Simulation summary

crystal  symmetry  system  functional  remark  result  measured
titanium orthosilicate  F-43m  -1.5% equibiaxial strain in (001)  MACE-MPA-0 (machine-learned potential)  -  strain energy per atom 2.424 meV atom⁻¹; average in-plane stress (σ_xx + σ_yy)/2 (tensile > 0) -1.235 GPa  -
KClF6  R-3  -  SevenNet-l3i5 (machine-learned potential)  doubtful; without LO-TO splitting  maximum zone-center phonon frequency (no LO-TO splitting) 558 cm⁻¹  -
Al₃NPAs  P3m1  -  r²SCAN  -  lowest zone-center optical phonon frequency (negative if imaginary) 86.27 cm⁻¹  -
manganese(II) telluride  Cmc2₁  under uniaxial strain of +0.8% in the [100] direction  HSE  -  theoretical band-gap energy 2.96 eV  unstrained MnTe (hexagonal, P63/mmc): optical gap 1.35 eV (80 K, optical absorption)